{"formula": "AuCu₂", "sg": "Immm", "xc": "GGA-PBEsol", "formation enthalpy [eV per atom]": -0.03}
{"formula": "NiAl4", "sg": "R-3m", "xc": "RPA@PBEsol", "remark": "doubtful: it includes the strain energy of another functional's geometry", "formation enthalpy [eV per atom]": -0.16}
{"formula": "GaIrMgSr", "sg": "R3m", "xc": "r2SCAN meta-GGA", "formation enthalpy [eV per atom]": -0.44}
{"formula": "ZrMo2CN2", "sg": "I4mm", "xc": "RPA@r2SCAN", "formation enthalpy [eV per atom]": -0.59}
{"formula": "chromium gallium carbide", "sg": "R3m", "xc": "HSE06 hybrid DFT", "formation enthalpy [eV per atom]": 0.37}
{"formula": "KIF₂", "sg": "P6₃/mmc", "xc": "r2SCAN meta-GGA", "formation enthalpy [eV per atom]": -2.04}
{"formula": "magnesium silicon diphosphide", "sg": "Cm", "xc": "HSE06 hybrid DFT", "formation enthalpy [eV per atom]": -0.43}
{"formula": "AgCsCl₂", "sg": "P4/nmm", "xc": "HSE06 hybrid DFT", "formation enthalpy [eV per atom]": -1.36}
{"formula": "BSbO₄", "sg": "F4̄3m", "xc": "RPA@r2SCAN", "formation enthalpy [eV per atom]": -1.51}
{"formula": "ScPdGa5", "sg": "P4/mmm", "xc": "r2SCAN meta-GGA", "formation enthalpy [eV per atom]": -0.50}
{"formula": "RbCsN₃I", "sg": "P42₁2", "xc": "HSE06 hybrid DFT", "formation enthalpy [eV per atom]": -0.63}
{"formula": "CuPd₂Mg", "sg": "Fm3̄m", "xc": "r2SCAN+D3(BJ)-ATM", "formation enthalpy [eV per atom]": -0.48}
{"formula": "AlIn₃N₄", "sg": "Pm", "xc": "MACE-MPA-0 (machine-learned potential)", "formation enthalpy [eV per atom]": -0.30}
{"formula": "Al₂Pt₃La", "sg": "P6/mmm", "xc": "GGA-PBEsol", "formation enthalpy [eV per atom]": -1.10}
{"formula": "YLa₃O₄F₄", "sg": "I4mm", "xc": "WC", "remark": "doubtful: it includes the strain energy of another functional's geometry", "formation enthalpy [eV per atom]": -3.87}
{"formula": "CuFeS", "sg": "P4/nmm", "xc": "HSE06 hybrid DFT", "formation enthalpy [eV per atom]": 0.44}